First-principles data

At the PBEsol level, Si: silicon with 2 P added and 1 Si removed, structure 8bf4fe shows an E − E<sub>start</sub> of 0.05 eV.